DFT results

Rb3Cl2Br [#164] by HSE06@PBE => computed bandgap 5.70 eV
SrGeF [#166] by PET-MAD-S 1.6 (machine-learned potential) => Voigt–Reuss–Hill shear modulus 36.53 GPa, Young's modulus (Voigt–Reuss–Hill average) 91.15 GPa, C11 110.1 GPa, C12 37.27 GPa, C13 35.60 GPa, C33 104.4 GPa
HgGaF5 [#71] by HLE17 => orientationally averaged effective hole mass (harmonic average) 1.833 mₑ
Pt4Ag2InGa [#123] by DFT-LDA => density of states within about 0.4 eV of the Fermi energy 0.288 states/eV per atom
MoMnAs [#215] by GGA-PBEsol => computed bandgap 0.00 eV
TiPd7 [P-6m2] by vdW-DF2 => density of states within about 0.2 eV of the Fermi energy 0.945 states/eV per atom
C5H10CdN4O4S2 [P212121], at 4 GPa by rVV10 (remark: doubtful) => orientationally averaged effective hole mass (harmonic average) 3.649 mₑ
Ta2NbMo3 [R-3m] by HSE => density of states within about 0.2 eV of the Fermi energy 0.475 states/eV per atom, Voigt–Reuss–Hill shear modulus 85.43 GPa, Young's modulus (Voigt–Reuss–Hill average) 229.2 GPa, C11 372.9 GPa, C12 196.5 GPa, C13 166.7 GPa
In4Ta2O11 [P-1] by SevenNet-0 (machine-learned potential) => formation energy from the elements -2.05 eV atom⁻¹
MoRh8 [#139] by AM05 => density of states within about 0.2 eV of the Fermi energy 1.015 states/eV per atom
Co3Pt2Ni [P3m1], on the lattice of Ru3Pt2Ni by OFR2 => net spin moment 1.17 Bohr magnetons per atom
Rb2SbSeCl5 [I4mm] by r²SCAN => reflectance R at λ = 589 nm 10.12 %, refractive index n (λ = 589 nm) 1.929, 589 nm extinction coefficient 0.070, refractive index n (λ = 193 nm) 2.123, 193 nm extinction coefficient 1.039